Formula	Symmetry	Method	ħω_p [eV]	rms Fermi velocity ⟨v_F²⟩^(1/2) [×10⁵ m/s]	Electrical resistivity times electron MFP [×10⁻¹⁶ Ω m²]	Minimum plasma frequency [eV]	ħω_p (max) [eV]	ρλ product along the best axis [×10⁻¹⁶ Ω m²]
V-Fe-Ga compound V₃FeGa₂	Cmmm	r2SCAN	1.98	2.29	30.5	1.77	2.14	26.8
Au₃Sn₃Sb (gold tin antimonide)	P2₁/m	r2SCAN	3.41	5.32	24.2	2.89	3.66	21.5